Computed values

When a Ga atom (neighbours O at 1.83, 1.86 and 1.87 Å; H at 1.57 Å; nearest metal Ga at 2.98 Å; 1.57 Å from the defect) at an O vacancy holding one H (charge -1; as H on metal; the missing O was bonded to 2 Ga and 1 Zn; nearest metals Ga at 1.7 Å, Zn at 2.0 Å, Ga at 2.5 Å, Zn at 3.0 Å and Ga at 3.1 Å) in amorphous Ga-Zn mixed oxide with a molar Ga-to-Zn ratio of 2:1 is calculated with r²SCAN (remark: not checked against measurements; a learned potential made the glass; metals trap two of the electrons; without the cell's charged background, about 0.2 eV higher per unit of positive charge; with the core hole its sign may differ), the initial-state ΔBE(Ga 1s) vs. the Ga mean in the defect-free film is 0.07 eV and the initial-state Ga 1s core-level binding energy shift relative to the same atom in the defect-free structure is 0.25 eV.

We ran transition-state theory on RPBE//r2SCAN+rVV10 on the reaction H2 → H* + H* (dissociative adsorption) on bare GaN(10-10) facet (0.99 nm² cell) (remark: r2SCAN+rVV10 missed its lab check on barriers) and found that its log rate (base 10, s⁻¹ per free site) with the gas at 1 Torr as the initial state, at 100 °C is 0.3, its log rate (base 10, s⁻¹ per free site) with the gas at 1 Torr as the initial state, at 200 °C is 0.9, its log rate (base 10, s⁻¹ per free site) with the gas at 1 Torr as the initial state, at 300 °C is 1.4 and its log rate (base 10, s⁻¹ per free site) with the gas at 1 Torr as the initial state, at 400 °C is 1.7.

We ran RPBE on intergranular diffusion of Te along the Σ5 (310)[001] symmetrical tilt boundary in fcc Rh (remark: the same calculation in r2SCAN missed its lab check; may depend on the cell's width) and found that its diffusion activation energy along [001], including any defect formation is 1.55 eV, its activation energy in the easiest direction minus the bulk value is -1.36 eV and its difference between grain-boundary and bulk activation energies plus segregation energy (lowest-barrier direction) is -2.32 eV.

We ran r²SCAN on an O atom (bonded to 1 In, 2 Ga and 1 Zn; 2.53 Å from the defect) at interstitial H (charge -1; as H on metal; nearest metals Zn at 1.8 Å, Ga at 1.8 Å, Zn at 2.2 Å, Zn at 2.5 Å and Zn at 2.7 Å) in non-crystalline In–Ga–Zn oxide with [In]:[Ga]:[Zn] = 1:1:4 (remark: such values missed their lab check; a learned potential made the glass; usually not the lowest form at this charge) and found that its oxygen-17 quadrupolar coupling C_Q is -2.92 MHz and its asymmetry η_Q of the quadrupole coupling tensor is 0.38.

When Li on Zr's site in monoclinic ZrO2 (space group P21/c) (charge -2, spin 1/2, about C1 symmetry) is calculated with DD-PBE0 on HSE06 geometries (remark: this charge is never the stable one), the summed spin population Σρ(Li) is 0.00 electrons, the summed spin population Σρ(O) is 1.03 electrons and the summed spin population Σρ(Zr) is -0.03 electrons.

We ran HSE06 (partly with r2SCAN force constants) + T-matrix and Boltzmann transport on Mo_{In} in wurtzite indium nitride (space group P6_3mc) (charge +3, no free-carrier scattering, 1e20 defects/cm³, averaged over directions) (remark: the same calculation in r2SCAN missed its lab check on dopants that give free carriers; the change in the bonds probably reaches beyond the atoms calculated; from a small supercell, whose images affect the defect strongly) and found that its lattice thermal conductivity at 300 K with defect scattering from the mass difference only is 121 W/(m K).

When the formation of 2 H* from surface-bound H2 on the (0001) facet of Ru with CO already adsorbed at an areal density of 5.9 nm⁻² (1.02 nm² cell) is calculated with rev-vdW-DF2 (remark: this method missed its lab check on clean surfaces' barriers), the activation energy from the adsorbed reactant is 0.05 eV, the E_TS − E(separately adsorbed products) is 0.76 eV, the E_TS − E(gas-phase reactant) is -0.46 eV and the E_TS(covered) − E_TS(clean), both relative to the gas phase is 0.03 eV.

When an O atom (bonded to 3 In at 2.04 to 2.11 Å) (the lower in coupling of 2 such) in In2O3 in the amorphous state (defect-free, quenched sample 7) is calculated with r²SCAN (remark: such values missed their lab check; a learned potential made the glass), the oxygen-17 quadrupolar coupling C_Q is 5.03 MHz and the asymmetry η_Q of the quadrupole coupling tensor is 0.29.

When the etch step (*O)2SiF2 + HF(g) + NH3(g) → (*O)SiF3 + *OH + NH3(g) (HF breaking the Si-O back bond, with NH3 as the proton's relay; once the site has reacted with 1 HF) on α-cristobalite SiO2(101) with a surface NH2 density of 4.9 nm⁻² (1.63 nm² cell) is calculated with HSE06-D3(BJ)//r2SCAN+rVV10 with a ωB97M-V cluster correction (remark: not checked against measurements; the surface is metastable, as it has a lower form), the E(slab with both reactants co-adsorbed) − E(slab) − ΣE(isolated molecules) is -1.13 eV.

When N on S's site next to Nb on Mo's site in 2H-MoS2 (space group P63/mmc) (2H polytype, at the measured lattice, charge -1, Cs symmetry, local vibrational mode: the 3rd highest of 4) is calculated with r²SCAN, the harmonic ¹⁴N → ¹⁵N isotope shift for the defect N atom is -16.7 cm⁻¹.

When a 3-atom Re cluster on bare β-Si3N4(0001) (unreacted with the surface) is calculated with r2SCAN+rVV10 (remark: this method missed its lab check; the surface is metastable, as it has a lower form), the total energy difference, heaped or upright configuration minus flat-lying configuration is 2.07 eV.

When the band of the O-H stretch of hydrogen-bonded OH bonded to two Al (2 modes per cell) at the reacting site before the step O-H* + HfBr4 → O-HfBr3* + HBr on hydroxylated α-Al2O3(0001), with 15.3 bridging OH per nm² (1.4 nm² cell) is calculated with r2SCAN+rVV10 (remark: such values missed their lab check in r2SCAN+rVV10; rough for a hydrogen-bonded group), the 0→1 transition wavenumber (Morse oscillator estimate) is 3374 cm⁻¹.

When the reactant complex (RC) for the ligand-exchange reaction Pt(CH2CHCH2)2 + BH3 → PtH(CH2CHCH2) + BH2CH2CHCH2 in the gas phase (singlet) is calculated with ωB97X-D3(BJ), the distance between the Pt and C atoms whose bond is broken in the reaction is 2.13 angstrom, the Mayer bond order (MBO) of the Pt–C bond cleaved during the reaction is 1.75, the distance between the B and H atoms whose bond is broken in the reaction is 1.21 angstrom, the Mayer bond order (MBO) of the B–H bond cleaved during the reaction is 0.99, the Pt–H separation for the bond created by the reaction is 2.64 angstrom and the MBO(Pt–H) for the bond formed during the reaction is 0.00.

When a substrate-free HfO2 film with a thickness of 5 cation layers, cut parallel to the (111) plane of the polar Pca21 crystal (polar axis c, with 1 × (O replaced by N on the positive face and H⁺ added on the negative face) per 45 Å² cell) is calculated with r2SCAN on r2SCAN+rVV10 geometries (remark: not checked against measurements; sensitive to the arrangement of H), the E_vac(P+ face) − E_vac(P− face) is 0.46 eV.

When a single Hf adatom at a close-packed step on vicinal Ta(110) is calculated with RPBE (remark: the same calculation in r2SCAN+rVV10 missed its lab check on metal adatoms), the adsorption energy at the step foot, relative to the free atom (negative = bound) is -6.194 eV.

We ran RPBE on r2SCAN geometries on Ir_{C} in trigonal ditungsten carbide (space group P-31m) (the lowest of the inequivalent sites) (remark: not checked against measurements) and found that its dissolution energy of Ir with bulk Ir and diamond as reference states is 4.42 eV.